Calculated properties

## chalcopyrite ZnSnN2 [I-42d], Sn on Zn's site
DD-RSH-CAM results
remark: further charges may be stable
(2+/1+) double donor level above the valence band: 1.22 eV
(2+/1+) double donor level below the conduction band: 0.03 eV
(1+/0) donor level above the valence band: 1.25 eV
(1+/0) donor level below the conduction band: 0.00 eV

## UCr2Al20 [Fd-3m, No. 227], (110) slab, terminated by half a layer of CrAl, with 2 Al beneath
DFT-r2SCAN results
WF: 4.26 eV

## Sr2CaAg2 [P4/mbm, No. 127], (100) slab, terminated by half a layer of Ca, with Ag beneath
DFT-r2SCAN results
WF: 2.72 eV

## Zr(PO4)F [C2/c, No. 15], N_O, 8f site at (0.16, 0.01, 0.41), most favorable growth conditions for the defect
r2SCAN with HSE06 band edges results
energy of defect formation with the Fermi level at the gap centre: 2.38 eV

## BaGaSbO5 [C2/c], (10-2) surface, ending in 2 O over BaGaSbO
DFT-r2SCAN results
specific surface energy: 1.12 J m⁻²

## MgIr3Si7 [R-3c, No. 167], (0001) slab, Mg-terminated, with 3 Si beneath and, on the other side, terminated by 3 Si, with Ir3Si beneath
DFT-r2SCAN results
mean surface energy γ: 1.57 J m⁻²
half the trace of the mean surface stress tensor (tensile positive): 0.3 N/m

## CeRh2P2 [P4/nmm, No. 129], (001) slab, terminated by half a layer of P, with Rh beneath
DFT-r2SCAN results
on-site magnetic moment μ of the outermost Ce atoms: 0.63 μ_B

## α-Mg2V2O7 [P21/c], V on Mg's site, site 4e at 0.15 0.12 0.46
DFT-HSE06 results
(0/1−) acceptor level above the valence band: 3.95 eV
(0/1−) acceptor level below the conduction band: 0.84 eV
(1−/2−) double acceptor level above the valence band: 3.96 eV
(1−/2−) double acceptor level below the conduction band: 0.82 eV